Calculated properties

amorphous InGaZnO4 of low density (5.24 g/cm³), Ga atom (bonded to 4 O; 3.88 Å from the defect) at an O vacancy holding one H (charge +1; as H on metal; the missing O was bonded to 2 In and 1 Zn; nearest metals In at 2.0 Å, In at 2.1 Å, Zn at 2.2 Å, Zn at 3.1 Å and Ga at 3.2 Å) | HSE06 on r²SCAN geometries (remark: such values missed their lab check; a learned potential made the glass; the sign means little, as η is near 1) | quadrupole interaction constant C_Q of the ⁷¹Ga nucleus 20.5 MHz
amorphous In-Ga-O with In:Ga = 1:1, Ga atom (bonded to 4 O; to 5 O without the defect; 3.56 Å from the defect) at interstitial H (charge +1; as a hydroxyl; nearest metals In at 2.7 Å, In at 2.7 Å, In at 2.7 Å, Ga at 3.0 Å and In at 3.3 Å) | LAK on r²SCAN geometries (remark: such values missed their lab check; a learned potential made the glass) | quadrupole interaction constant C_Q of the ⁷¹Ga nucleus 15.4 MHz
amorphous In-Ga-Zn oxide (In:Ga:Zn = 1:2:1), Ga atom (bonded to 4 O; 3.79 Å from the defect) at an O vacancy holding two H (charge 0; as two H on metals; the missing O was bonded to 3 In; nearest metals In at 2.1 Å, In at 2.1 Å, In at 2.1 Å, Ga at 3.2 Å and Zn at 3.7 Å) | LAK on r²SCAN geometries (remark: such values missed their lab check; a learned potential made the glass; the sign means little, as η is near 1) | quadrupole interaction constant C_Q of the ⁷¹Ga nucleus 18.2 MHz
amorphous indium gallium zinc oxide with an atomic ratio of In:Ga:Zn = 1:3:2, Ga atom (bonded to 4 O at 1.79 to 1.86 Å) (the higher in coupling of 2 such), defect-free, melt-quenched sample 1 | r²SCAN with semicore states (remark: such values missed their lab check; a learned potential made the glass) | quadrupole interaction constant C_Q of the ⁷¹Ga nucleus 18.3 MHz
amorphous indium gallium zinc oxide with an atomic ratio of In:Ga:Zn = 1:1:4, Ga atom (bonded to 4 O at 1.82 to 1.87 Å) (the 3rd highest in coupling of 3 such), defect-free, melt-quenched sample 2 | LAK on r²SCAN geometries (remark: such values missed their lab check; a learned potential made the glass) | quadrupole interaction constant C_Q of the ⁷¹Ga nucleus 9.9 MHz
amorphous Ga-Zn-O with Ga:Zn = 5:1, Ga atom (bonded to 5 O; 3.81 Å from the defect) at an O vacancy (charge +2; the missing O was bonded to 2 Ga and 2 Zn; nearest metals Ga at 2.2 Å, Ga at 2.4 Å, Zn at 2.5 Å, Zn at 2.7 Å and Ga at 3.0 Å) | HSE06 on r²SCAN geometries (remark: such values missed their lab check; a learned potential made the glass; includes a lasting rearrangement of the glass) | quadrupole interaction constant C_Q of the ⁷¹Ga nucleus -11.4 MHz
amorphous Ga2O3, Ga atom (bonded to 4 O and 1 H; to 5 O without the defect; 1.93 Å from the defect) at an O vacancy holding one H (charge +1; as H on metal; the missing O was bonded to 3 Ga; nearest metals Ga at 1.8 Å, Ga at 2.0 Å, Ga at 2.9 Å, Ga at 3.0 Å and Ga at 3.4 Å) | HSE06 on r²SCAN geometries (remark: such values missed their lab check; a learned potential made the glass) | quadrupole interaction constant C_Q of the ⁷¹Ga nucleus 21.6 MHz
amorphous In-Ga-Zn oxide (In:Ga:Zn = 2:1:1), Ga atom (bonded to 4 O; 3.74 Å from the defect) at interstitial H (charge -1; as H on metal; nearest metals Zn at 1.6 Å, In at 1.8 Å, In at 3.2 Å, In at 3.4 Å and Ga at 3.5 Å) | DFT (r2SCAN) (remark: such values missed their lab check; a learned potential made the glass; usually not the lowest form at this charge; includes a lasting rearrangement of the glass) | quadrupole interaction constant C_Q of the ⁷¹Ga nucleus -15.6 MHz | asymmetry parameter η of the electric field gradient tensor 0.10
amorphous In-Ga-O with In:Ga = 1:5, Ga atom (bonded to 5 O; 3.88 Å from the defect) at an O vacancy holding one H (charge +1; as H on metal; the missing O was bonded to 3 Ga; nearest metals Ga at 2.0 Å, Ga at 2.2 Å, Ga at 2.7 Å, Ga at 3.0 Å and Ga at 3.3 Å) | LAK on r²SCAN geometries (remark: such values missed their lab check; a learned potential made the glass; includes a lasting rearrangement of the glass) | quadrupole interaction constant C_Q of the ⁷¹Ga nucleus 17.7 MHz
amorphous indium gallium zinc oxide with an atomic ratio of In:Ga:Zn = 2:2:1, Ga atom (bonded to 4 O; 2.44 Å from the defect) at interstitial H (charge -1; as a hydroxyl; nearest metals Ga at 2.4 Å, Zn at 2.4 Å, Ga at 2.6 Å, In at 2.8 Å and Zn at 2.9 Å) | HSE06 on r²SCAN geometries (remark: such values missed their lab check; a learned potential made the glass; it may ionize in a larger cell; metals trap two of the electrons, and in HSE06 such forms are almost never as stable as charge +1) | quadrupole interaction constant C_Q of the ⁷¹Ga nucleus -11.7 MHz